DFT results

an adatom of Cr on free-standing monolayer 2H-WS2
functional: HSE
remark: such sites, shapes and spins missed their lab check
height of the Cr atom above the sheet's outer atomic plane (charge 0): 1.84 Å
Bader charge of the Cr atom (charge 0): 0.53 e